Computed values

| Formula | Space group | Case | Functional | Remark | Result |
|---|---|---|---|---|---|
| Al2In2BiAs2Sb | Pmm2 | -3% uniaxial strain along [010] | PBE+D3 | - | energy relative to the unstrained cell 5.732 meV/atom; uniaxial stress, positive in tension -2.028 GPa |
| ordered BiBr0.5I0.5Cl2 | - | 2D slab | HSE06@PBE | doubtful | ionization potential 7.81 eV |